First-principles data

crystal	symmetry	case	theory	calculated band gap [eV]	measured
Pd$_7$Cu$_4$In(001) surface	P$\bar{1}$, triclinic	6.6 Å thick film	DFT (PBEsol)	0.0	-
NbSe	P$\bar{6}$m2, hexagonal	-	HSE06 hybrid DFT	0.0	-
ordered Bi$_3$Te$_{1.5}$S$_{2.5}$	Cm, monoclinic	-	r2SCAN+D3(BJ)	0.0	-
HfZrH4S4	C2/m	-	DFT-LDA	0.7	-
LaBrI$_2$	Cmcm, orthorhombic	freestanding sheet, thickness 1 layer	rMS-RPBEl	2.8	-
Ta$_2$Si(100) surface	Pnma, orthorhombic	6.7 Å thick film	MS-PBEl	0.0	bulk Ta2Si (I4/mcm): band gap 0 eV (metallic, no gap)
ordered MgTe$_{0.5}$S$_{2.5}$	C2/c, monoclinic	-	revTPSS	0.0	-
NiRhF$_6$	R$\bar{3}$, rhombohedral	-	HSE12s	2.8	-